Simulation summary

compound; symmetry; method; result
Tb2Co2Al; Immm; r2SCAN; "elongation of the Wulff polyhedron 1.01; equilibrium crystal shape (ECS) flatness 1.19; fraction of the Wulff shape covered by the predominant {hkl} family 41 %; Wulff-shape surface energy Σγ_hkl A_hkl/ΣA_hkl 1.33 J/m2; ECS sphericity 0.95"
Ni2Ta9S6; P-62m; r2SCAN; "elongation of the Wulff polyhedron 1.47; equilibrium crystal shape (ECS) flatness 1; fraction of the Wulff shape covered by the predominant {hkl} family 59 %; Wulff-shape surface energy Σγ_hkl A_hkl/ΣA_hkl 1.45 J/m2; energy of formation of a 5 nm nanocrystal -0.635 eV/atom; ECS sphericity 0.92"
rock salt NpS; -; r2SCAN; "elongation of the Wulff polyhedron 1; equilibrium crystal shape (ECS) flatness 1; Wulff-shape surface energy Σγ_hkl A_hkl/ΣA_hkl 0.65 J/m2"
Eu2H3Br; P-3m1; r2SCAN; "elongation of the Wulff polyhedron 1.02; equilibrium crystal shape (ECS) flatness 1; Wulff-shape surface energy Σγ_hkl A_hkl/ΣA_hkl 0.48 J/m2; energy of formation of a 5 nm nanocrystal -1.056 eV/atom; contribution of {0001} to the surface area of the equilibrium crystal shape (ECS) 16 %"